Simulation summary

| formula | symmetry | method | remark | energy of mixing from Cs3Au2I and Cs3Ag2I in the P4/mmm structure [meV/atom] |
|---|---|---|---|---|
| Cs6Ag3AuI2 | I4mm | LDA | doubtful: it includes the strain energy of another functional's geometry | 0.899 |